Simulation summary

- PtRh₃(100) (I4/mmm, no. 139), film 7.6 angstroms in thickness: DFT (PBEsol) density of states within about 0.2 eV of the Fermi energy 1.708 states/eV per atom
- molybdenum(IV) oxide (MoO₂) (R3m, no. 160), P at the O position (site 1 of 2), 1 of 24 replaced: r2SCAN+D3(BJ) substitution energy E_sub 3.97 eV
- GaPt₃O₈ (R3̄m, no. 166), Hg at the Ga position, 1 of 4 replaced: HSE06+D3(BJ) substitution energy E_sub 5.33 eV
- BaTiH4 (R-3m): DFT (PBEsol) density of states within about 0.4 eV of the Fermi energy 0.445 states/eV per atom
- ZnHg₃CdSe₅(100) (Imm2, no. 44), film 8.5 angstroms in thickness: r2SCAN meta-GGA surface energy 0.24 J m⁻²
- SrCa2Ga2 (I4/mmm), (100) surface, 14.5 Å film: vdW-DF (remark: doubtful: it includes the strain energy of another functional's geometry) surface energy 0.69 J m⁻²
- TaSiP(100) (P4/nmm, no. 129), film 6.8 angstroms in thickness: HSE06 hybrid DFT (remark: doubtful: it includes the strain energy of another functional's geometry) surface energy 2.25 J m⁻²
- Mo2S2SeTe (R3m): rVV10 B0 53 GPa
- NiSiSe, (100)-cut slab, approximately 8 Å thick: DFT (PBEsol) cell length a 5.598 Å, unit-cell parameter b 5.688 Å, mean nearest-neighbour (NN) spacing 2.233 Å, distance between the outermost atomic planes 7.074 Å
- Mo₃Ti₅ (Pmm2, no. 25), neutral Mo-on-Ti antisite defect (site 4 of 4), Mo-rich environment, 32 atoms per supercell: vdW-DF3-opt1 (remark: doubtful: it includes the strain energy of another functional's geometry) ΔEf -0.20 eV
- Fe₄MoV₅ (P4/mmm, no. 123): MACE-MPA-0 (machine-learned potential) C44 78.49 GPa, νH 0.345, longitudinal wave speed cL in a polycrystal 6.231 km s⁻¹, polycrystalline transverse sound velocity 3.033 km s⁻¹, elastic Debye temperature θD 436.3 K
- ZnCuTe₂(112̄0) (P3m1, no. 156), film 8.3 angstroms in thickness: DFT (PBEsol) E_vac − EF 5.24 eV
- Zn₂KBO₃Br₂ (R32, no. 155), As at the O position, 1 of 12 replaced: DFT-LDA total spin moment per cell 1 μ_B, max. atomic spin moment ms 0.659 μ_B
- Mo₆CaTe₆ (P6̄, no. 174), neutral Mo self-interstitial, periodic cell with 26 atoms: DFT (PBEsol) (remark: doubtful: the moment doesn't fit the electron count, so bands are partly filled on this k-mesh) total spin moment per cell 1.336 μ_B, max. atomic spin moment ms 0.948 μ_B
- GeBiTe₃ (P1̄, no. 2), neutral Te vacancy defect (6-fold site), periodic cell with 30 atoms: HSE06 hybrid DFT density of states within about 0.4 eV of the Fermi energy 0.402 states/eV per atom
- Ti3Rh2Pd (P4/mmm), (110) surface, 4.1 Å film: DFT (PBEsol) calculated band-gap energy 0.00 eV
- Ba5Mg4In4 (C2/m), (101) surface, 14.1 Å film: TM density of states within about 0.2 eV of the Fermi energy 0.900 states/eV per atom
- PdBaSb₂ (Cmcm, no. 63): r2SCAN meta-GGA mean atomic volume 28.5 A^3/atom
- Mg₂Cu₄SiGeS₈ (Amm2, no. 38): r2SCAN meta-GGA calculated band-gap energy 1.38 eV
- IrSc₃O (Cmcm, no. 63), neutral Sc vacancy defect (15-fold site), periodic cell with 30 atoms: r2SCAN meta-GGA (remark: doubtful: a label or description may not fit the structure that was computed) mean outward NN displacement Δr around the defect 0.232 Å
- hexagonal HoH₃O₃: r2SCAN meta-GGA max. atomic spin moment ms 3.891 μ_B
- PbZrO3 (P21/c), neutral O interstitial, 40-atom cell: HSE06 hybrid DFT calculated max. energy gap near EF 2.798 eV, calculated energy of the lowest unoccupied state relative to the highest occupied state 2.798 eV
- Ga₂Ir₂ScMg(112̄0) (P3̄m1, no. 164), film 4.3 angstroms in thickness: optB88-vdW calculated band-gap energy 0.00 eV
- La3CuO6 (Cmc21): r2SCAN meta-GGA cell length a 9.367 Å, unit-cell parameter b 11.78 Å, cell length c 5.731 Å